Calculated properties

MgNbRh2 (Fm-3m) by r2SCAN meta-GGA => color coordinate L* 74, color coordinate a* -6, b* -8, CIE 1976 a,b chroma 10
Ca2AgAu6 (P-3m1) by r2SCAN meta-GGA => Ca 3d partial density of states at the Fermi level per eV per Ca atom 0.35, Ag 4d partial density of states at the Fermi level per eV per Ag atom 0.076, Au 5d partial density of states at the Fermi level per eV per Au atom 0.13
Sm3FeO6 (Cmc2_1) by HSE06 hybrid DFT (remark: 4f levels left out) => calculated energy band gap 4.30 eV
MgAu3Al2 (P4/mmm) by r2SCAN meta-GGA => worst-axis resistivity scaling figure of merit ρ0 × λ 11.2 ×10⁻¹⁶ Ω m²
NbRhP (Pnma) by r2SCAN meta-GGA => absorption cross section per unit volume of a small sphere in water from 400 to 700 nm 10 μm²/μm³, absorption cross section per unit volume of a small sphere in water from 700 to 1350 nm 4.0 μm²/μm³
Sr2PdAs2 (C2/m) by r2SCAN+rVV10 => color coordinate L* 67, color coordinate a* -1, b* -2, CIE 1976 a,b chroma 2
C11H11FN2OS (P-1) by r2SCAN+rVV10 => number of electrons in occupied 2p states per C atom 2.7, occupied C 2p band centre relative to the VBM -5.35 eV, number of electrons in occupied 1s states per H atom 0.7, occupied H 1s band centre relative to the VBM -5.87 eV, number of electrons in occupied 2p states per O atom 4.6, occupied O 2p band centre relative to the VBM -3.57 eV
La3NiGa10 (Pmmm) by r2SCAN meta-GGA => EFG tensor eigenvalue Vzz for Ni -2.76 ×10²¹ V/m², η of the EFG at Ni 0.37, Ni quadrupolar coupling constant CQ (absolute value) 10.8 MHz, Ni NQR frequency ν_NQR (highest line) 5.53 MHz
TlH2I4 (P1) by r2SCAN+rVV10 => convex hull distance ΔE_hull 58 meV/atom, crystal binding energy relative to isolated atoms 2.00 eV atom⁻¹, ρ_calc 4.70 g/cc, ΔHf (incl. SOC) -0.142 eV atom⁻¹
NaBa2IO6 (Fm-3m) by r2SCAN meta-GGA => conduction-band effective mass 0.53 m0
NaBaScF6 (P-31c) by r2SCAN meta-GGA => conduction-band effective mass 7.40 m0
Fr3P2 (C2/c) by r2SCAN+rVV10 => Drude plasma energy ħΩ_p 0.99 eV, RMS Fermi velocity 1.80 ×10⁵ m/s, ρλ 99.7 ×10⁻¹⁶ Ω m², smallest principal plasma frequency 0.78 eV, highest plasma frequency ωp in any direction 1.31 eV, resistivity scaling figure of merit ρλ for the best axis 62.7 ×10⁻¹⁶ Ω m²